DFT results

According to r2SCAN+rVV10, Rb2(OH)I (P21/m) has a mean electron mass of 0.38 m_e.
At the r2SCAN meta-GGA level, the Ca-Fe-Sn compound Ca2FeSn2 (C2/m) shows an elastic constant (C44) of 31.9 GPa, an elastic constant (C55) of 37.5 GPa, an elastic constant (C66) of 31.9 GPa, an elastic constant (C15) of 0.9 GPa, an elastic constant (C25) of 4.4 GPa and an elastic constant (C35) of -0.5 GPa.